Computed values

Within r2SCAN+SOC, p-type transport in triclinic Cd(N2H5)2(SO4)2 in P-1 is found to have a Seebeck coefficient at room temperature and a carrier concentration of 1e+18 cm⁻³ of 676 uV/K, a Seebeck coefficient at room temperature and a carrier concentration of 1e+19 cm⁻³ of 478 uV/K, a Seebeck coefficient at room temperature and a carrier concentration of 1e+20 cm⁻³ of 283 uV/K and a Seebeck coefficient at room temperature and a carrier concentration of 1e+21 cm⁻³ of 117 uV/K.

cubic AuGa2 intermetallic in Fm-3m was studied in r²SCAN, where its electron-phonon coupling strength equals 0.57, its percentage of the electron-phonon coupling constant λ from the three lowest branches equals 57 %, its critical temperature for superconductivity equals 1.1 K, its superconducting Tc from anisotropic theory equals 1.2 K, its Tc (McMillan) equals 1.4 K and its Allen-Dynes superconducting critical temperature equals 1.4 K. Experiment gives it an electron–phonon coupling constant of 0.442 (fluorite, single crystal, by McMillan's formula, from measured Tc, assuming mu* = 0.1) and a superconducting temperature of 1.12 K (C1).

Within r2SCAN+rVV10, trigonal Nd2TeS2 in P-3m1 (absolute temperature 300 K) is found to have an intragrain lattice thermal conductivity along a for a grain size of 100 nm of 2.7 W/(m·K), an intragrain lattice thermal conductivity along b for a grain size of 100 nm of 2.7 W/(m·K) and an intragranular κ_lat along the c axis (grain size 100 nm) of 3.1 W/(m·K).

LuFe2O4 in Pm was studied in r2SCAN+U and HSE06 (remark: signs depend on the cell's orientation), where its piezoelectric strain coefficient d31 equals -1.1 pC/N, its piezoelectric strain coefficient d32 equals 1.2 pC/N, its piezoelectric strain coefficient d33 equals -0.6 pC/N and its piezoelectric strain coefficient d35 equals -0.6 pC/N.

Within r²SCAN, hexagonal potassium lead oxide K2PbO3 in P63/mcm (absolute temperature 300 K) is found to have a phononic part of the thermal conductivity of 3.6 W/(m·K), a lattice thermal conductivity κ_l in the absence of isotopic disorder of 3.6 W/(m·K), a lattice contribution to the thermal conductivity with 100 nm grains of 2.6 W/(m·K), a phononic thermal diffusivity of 1.6 mm²/s, a ρc_v of 2.24 MJ/(m³ K) and an anharmonic phonon linewidth as a percentage of phonon frequency (weighted by heat capacity) of 2.6.

Electrons as charge carriers in rhombohedral BiSb3Te6 in R-3m was studied in r2SCAN+SOC (remark: The undoped crystal's own electrons and holes change the coefficient by 10 μV/K or more up to 10¹⁹ per cm³ at 300 K, up to 10¹⁹ at 600 K and up to 10²⁰ at 900 K, and the second set's often at heavier doping and lower temperature too. Those values, of which some even have their sign reversed, hang on the gap, and on giving electrons and holes the same relaxation time. r2SCAN usually makes a gap too narrow. HSE06 gives these bands a gap of 0.14 eV), where its Seebeck coefficient at 600 K and a carrier concentration of 1e+18 cm⁻³ equals 50 uV/K, its Seebeck coefficient at 600 K and a carrier concentration of 1e+19 cm⁻³ equals -29 uV/K, its Seebeck coefficient at 600 K and a carrier concentration of 1e+20 cm⁻³ equals -98 uV/K and its Seebeck coefficient at 600 K and a carrier concentration of 1e+21 cm⁻³ equals -61 uV/K.

YMgAl in P-62m was studied in r²SCAN, where its resistivity ρ_a at room temperature equals 55 μΩ·cm and its electrical resistivity along the c axis at room temperature equals 21 μΩ·cm.

Within r2SCAN+U, monoclinic calcium chromium fluoride CaCrF5 in C2/c is found to have an average Ca vibrational frequency ω_av of 232 cm⁻¹, an average Cr vibrational frequency ω_av of 347 cm⁻¹ and an average F vibrational frequency ω_av of 294 cm⁻¹.